Formula  Symmetry  System  Method  Remark  Surface energy γ [J m⁻²]
B2 FeRh  Pm-3m  (110) surface, 8.4 Å film  GGA-PBEsol  -  2.23
FeBC(10-10) surface  #186  film thickness 7.1 Å  GGA-PBEsol  doubtful: it includes the strain energy of another functional's geometry  2.55